Calculations on a Zn atom (bonded to 5 O; to 4 O without the defect; 3.89 Å from the defect) at an O vacancy holding one H (charge +1; as H on metal; the missing O was bonded to 1 In, 1 Ga and 2 Zn; nearest metals Zn at 1.9 Å, Ga at 1.9 Å, In at 2.2 Å, Zn at 2.4 Å and In at 3.4 Å) in a-In–Ga–Zn–O with cation ratio In:Ga:Zn = 1:1:2 with LAK on r²SCAN geometries (remark: such values missed their lab check; a learned potential made the glass) yield a zinc-67 quadrupolar coupling C_Q of 16.0 MHz.
With DFT-r2SCAN, we obtain for a P substitutional on Hf (P_{Hf}) in zircon-type HfSiO4 a number of singly occupied orbitals in the +1 charge state of 0.0, a number of singly occupied orbitals in the -1 charge state of 0.0, a number of singly occupied orbitals in the -2 charge state of 1, a number of singly occupied orbitals in the -3 charge state of 0.0 and a local magnetic moment on the P atom in charge state -2, within its PAW sphere of 0.43 μ_B.